DFT results

LAK on r2SCAN geometries gives an In atom (bonded to 6 O; 3.75 Å from the defect) at interstitial H (charge -1; as a hydroxyl; nearest metals Zn at 2.3 Å, Zn at 2.4 Å, Ga at 2.5 Å, In at 2.7 Å and In at 3.0 Å) in a-In–Ga–Zn–O with cation ratio In:Ga:Zn = 1:2:1 (remark: such values missed their lab check, which had only other elements; a learned potential made the glass; metals trap two of the electrons, and in HSE06 such forms are almost never as stable as charge +1; the sign means little, as η is near 1) a quadrupole coupling C_Q of ¹¹⁵In of 249 MHz.